First-principles data

Rb3Ca2Br7 (I4/mmm) was studied in r²SCAN+rVV10 shifted to the HSE06 gap, where its static refractive index n(0) equals 1.68, its high-frequency relative permittivity equals 2.81, its refractive index at 589 nm equals 1.71, its static electronic birefringence equals 0.004, its optical anisotropy Δn (589 nm) equals 0.004 and its V_d equals 35.
Sr3SbP (P21/c) was studied in r²SCAN+rVV10 shifted to the HSE06 gap, where its static refractive index n(0) equals 2.86, its high-frequency relative permittivity equals 8.19, its refractive index at 589 nm equals 3.86, its static electronic birefringence equals 0.071, its optical anisotropy Δn (589 nm) equals 0.424 and its optical absorption edge at 1 μm⁻¹ (direct transitions only) equals 1.55 eV.
FeAcNaH6 (P3m1) was studied in r²SCAN shifted to the HSE06 gap, where its static refractive index n(0) equals 2.14, its high-frequency relative permittivity equals 4.56, its refractive index at 589 nm equals 2.22, its static electronic birefringence equals 0.070, its optical anisotropy Δn (589 nm) equals 0.078 and its V_d equals 17.
GaPSe4 (P21/c) was studied in r²SCAN+rVV10 shifted to the HSE06 gap, where its static refractive index n(0) equals 2.54, its high-frequency relative permittivity equals 6.44, its refractive index at 589 nm equals 2.73, its static electronic birefringence equals 0.123, its optical anisotropy Δn (589 nm) equals 0.154 and its optical absorption edge at 1 μm⁻¹ (direct transitions only) equals 2.83 eV.
Within r²SCAN shifted to the HSE06 gap, Bi3In5O12 (Ia-3d) is found to have a static refractive index n(0) of 2.24, a high-frequency relative permittivity of 5.00, a refractive index at 589 nm of 2.33, a V_d of 17, an optical absorption edge at 1 μm⁻¹ (direct transitions only) of 3.74 eV and a calculated onset–gap separation (E_onset − E_gap) of 0.12 eV.
C8H16Br2CuN8O2 (P21/c) was studied in r²SCAN+rVV10 shifted to the HSE06 gap, where its static refractive index n(0) equals 1.69, its high-frequency relative permittivity equals 2.87, its refractive index at 589 nm equals 1.73, its static electronic birefringence equals 0.084, its optical anisotropy Δn (589 nm) equals 0.104 and its V_d equals 25.
Ag2RbSbSe4 (I-42m) was studied in r²SCAN+rVV10 shifted to the HSE06 gap, where its static refractive index n(0) equals 2.66, its high-frequency relative permittivity equals 7.08, its refractive index at 589 nm equals 3.83, its static electronic birefringence equals 0.288, its optical anisotropy Δn (589 nm) equals 0.856 and its optical absorption edge at 1 μm⁻¹ (direct transitions only) equals 1.90 eV.
BiLi2SbSe4 (P2/m) was studied in r²SCAN shifted to the HSE06 gap, where its static refractive index n(0) equals 3.51, its high-frequency relative permittivity equals 12.3, its refractive index at 589 nm equals 4.51, its static electronic birefringence equals 0.172, its optical anisotropy Δn (589 nm) equals 0.749 and its optical absorption edge at 1 μm⁻¹ (direct transitions only) equals 1.71 eV.
manganese bismuth selenide (C2/m) was studied in r²SCAN+rVV10 shifted to the HSE06 gap, where its static refractive index n(0) equals 3.57, its high-frequency relative permittivity equals 12.8, its refractive index at 589 nm equals 4.80, its static electronic birefringence equals 0.234, its optical anisotropy Δn (589 nm) equals 0.221 and its optical absorption edge at 1 μm⁻¹ (direct transitions only) equals 1.85 eV.
In experiments on VO2 (P21/c), the refractive index is 2.76 (at 3400 nm) and the electronic permittivity is 9.7. Within r²SCAN+U shifted to the HSE06 gap, vanadium(IV) oxide(A) (P4/ncc) is found to have a static refractive index n(0) of 2.38, a high-frequency relative permittivity of 5.65, a refractive index at 589 nm of 2.54, a static electronic birefringence of 0.316, an optical anisotropy Δn (589 nm) of 0.408 and an optical absorption edge at 1 μm⁻¹ (direct transitions only) of 2.57 eV.
Within r²SCAN shifted to the HSE06 gap, CdPbCaO2Cl2 (Cm) is found to have a static refractive index n(0) of 1.97, a high-frequency relative permittivity of 3.89, a refractive index at 589 nm of 2.03, a static electronic birefringence of 0.054, an optical anisotropy Δn (589 nm) of 0.058 and a V_d of 24.
RhFe2Ba3O9 (P63mc) was studied in r²SCAN+U shifted to the HSE06 gap, where its static refractive index n(0) equals 2.88, its high-frequency relative permittivity equals 8.31, its refractive index at 589 nm equals 2.93, its static electronic birefringence equals 0.315, its optical anisotropy Δn (589 nm) equals 0.360 and its optical absorption edge at 1 μm⁻¹ (direct transitions only) equals 1.16 eV.